Calculated properties

GaN(0001) with an Cl to top-Ga ratio of 3:4, one impact of a neutral 50 eV Ar atom, θ = 0°, impact point 0.1 Å from the topmost atom, Cl, trajectory 0.13 Å from Cl sitting 2.1 Å above the top and 0.40 Å from top-level Ga, T = 0 K, depth measured downward from the host's top atom, negative above it
functional: r²SCAN molecular dynamics
remark: one trajectory, not a mean
distance from the projectile to its nearest atom (at 42.9 fs): 2.88 Å
distance from the projectile to its nearest atom (at 62.2 fs): 2.89 Å
distance from the projectile to its nearest atom (at 82.4 fs): 2.89 Å
distance from the projectile to its nearest atom (at 103.3 fs): 3.01 Å
distance from the projectile to its nearest atom (at 124.3 fs): 3.40 Å

p(2×2) asymmetric-dimer model of clean Ge(100), one impact of a neutral 50 eV Ar atom, normal incidence, aimed at a point 0.1 Å from the middle of the widest gap between the top atoms, trajectory passing 1.88 Å from a Ge atom 1.6 Å below the top and 0.26 Å from a Ge atom 3.0 Å below the top, slab at 0 K, depth measured down from the host's highest atom, negative above it
functional: r²SCAN molecular dynamics
remark: one trajectory, not a mean
distance from the projectile to its nearest atom (at 0.8 fs): 3.90 Å
distance from the projectile to its nearest atom (at 5 fs): 3.58 Å
distance from the projectile to its nearest atom (at 9.2 fs): 3.16 Å
distance from the projectile to its nearest atom (at 13.4 fs): 2.67 Å
distance from the projectile to its nearest atom (at 17.7 fs): 2.27 Å
distance from the projectile to its nearest atom (at 22.1 fs): 1.95 Å

bare Cu(111), one impact of a neutral 50 eV Ar atom, incident at 75° from the normal, on a line that passes 1.76 Å from Cu at the top and 1.16 Å from Cu at the top, slab at 0 K, depths below the host's highest atom, negative above it
functional: r²SCAN molecular dynamics
remark: one trajectory, not a mean
distance from the projectile to its nearest atom (at 0.8 fs): 4.02 Å
distance from the projectile to its nearest atom (at 5 fs): 3.75 Å
distance from the projectile to its nearest atom (at 9.2 fs): 3.58 Å
distance from the projectile to its nearest atom (at 13.4 fs): 3.52 Å
distance from the projectile to its nearest atom (at 17.6 fs): 3.41 Å
distance from the projectile to its nearest atom (at 21.8 fs): 3.24 Å

β-phase Si$_{3}$N$_{4}$(0001), clean and reconstructed, one impact of a neutral 50 eV Ar atom, at 55° polar incidence onto a 0 K slab, trajectory passing 0.82 Å from N 0.5 Å below the top and 1.53 Å from Si 1.9 Å below the top, depths measured from the host's highest atom, positive downward, negative above
functional: r²SCAN molecular dynamics
remark: one trajectory, not a mean
distance from the projectile to its nearest atom (at 115.5 fs): 3.80 Å